{"compound": "TlIn₃S₅", "space_group": "C2/m", "method": "DFT-r2SCAN", "effective hole mass mh* along the direction of largest mass [m_0]": 5.63, "energy separation to the next band at the valence band maximum [eV]": 0.33, "closest approach in energy of the top valence band to the next lower band around the VBM [eV]": 0.04, "splitting between the spin-up and spin-down valence band maxima [eV]": 0.00}
{"compound": "Mg₃VO₄", "space_group": "R3̄m", "method": "r2SCAN+U", "remark": "or more", "effective hole mass mh* along the direction of largest mass [m_0]": 50}